Computed values

r²SCAN+rVV10 gives Mn₂La₂O₃S₂ in I4/mmm, #139 (remark: not the ground state) a ΔEf of -2.63 eV/atom.
hybrid DFT (HSE06) gives CrB4 in Immm (+0.8% uniaxial strain along [100]) a DOS within ~0.2 eV of EF of 0.072 states/eV per atom, a strain energy Es of 0.721 meV per atom and a stress along the uniaxial loading direction (positive for tension) of 3.909 GPa.
hybrid DFT (HSE06) predicts that Pb2Fe2OS2F2 in I4/mmm (at 6 GPa) has a maximum atom-resolved spin moment of 3.457 μ_B.
PBEsol+D3(BJ) predicts that CdKP in P-6m2, #187 has a computed smallest valence-to-conduction band gap at the same k-point of 0.497 eV.
hybrid DFT (HSE06) predicts that Y₂Se₃ (diyttrium triselenide) in C2/c, #15 has a computed smallest valence-to-conduction band gap at the same k-point of 2.200 eV.
r²SCANh gives Hg₂Mg₂Se₃Te in R3m, #160 (+2% biaxial strain in the (11-20) plane) a computed band gap of 0.74 eV.
DFT (PBEsol) predicts that CaBaLi₂SbAs in C2/m, #12 (remark: doubtful: it relaxed to a cell whose proportions differ from the given one's by over 8%) has a harmonic mean of the directional hole effective masses of 0.170 m_e, a polycrystalline shear modulus in the Voigt-Reuss-Hill approximation of 30.47 GPa, an E_Hill of 72.59 GPa, a largest normal-mode wavenumber at the simulation cell's Brillouin-zone center of 402.4 cm⁻¹, an energy relative to the composition-weighted average of Li₂BaCaAs₂ and Li₂BaCaSb₂ in their P-3m1 forms of 13.17 meV per atom and a VRH Poisson's ratio of 0.191.
DFT (r2SCAN) gives Ga₂SiTe in I-42d, #122 (-1% uniaxial strain along [001]) (remark: without LO-TO splitting) a highest phonon wavenumber at q = 0 (without LO–TO splitting) of 408 cm⁻¹.
SevenNet-l3i5 (machine-learned potential) gives LiCsGeF₆ in P312, #149 a ΔEf of -2.79 eV/atom.
rev-vdW-DF2 predicts that SnAgLi₂ in Fm-3m, #225 (on the lattice of Rh2AgSn) has a DOS within ~0.2 eV of EF of 0.277 states/eV per atom and a mean Fermi velocity ⟨vF⟩ of 11.01 10⁵ m/s.
vdW-DF3-opt2 predicts that ZnScAl₂ in F-43m, #216 (remark: doubtful) has a mean Fermi velocity ⟨vF⟩ of 6.006 10⁵ m/s.
rVV10 gives MoVTe4 in P-6m2 (-4.5% uniaxial strain along [1-100]) a total magnetic moment per atom of 0.17 μ_B/atom.